DFT results

compound	space group	functional	wavenumber of the lowest-lying optical phonon at the Brillouin zone centre (negative if imaginary) [cm⁻¹]
VMn3Sn2C2	P3m1	PET-OMat-S (machine-learned potential)	61.96